Calculations on platinum replacing silicon in β-Si₃N₄ in No. 176 (off-centre Pt configuration, q = -4, n_def = 1 × 10^20 cm^-3, phonon–electron scattering omitted, directional avg.) with PBEsol (partly with r2SCAN force constants) + T-matrix and Boltzmann transport (remark: the same calculation in r2SCAN missed its lab check on dopants that give free carriers; the defect's scattering is probably a little low; this method makes the pure crystal's conductivity far too high) yield an added thermal resistivity at 300 K of 21 m K/kW.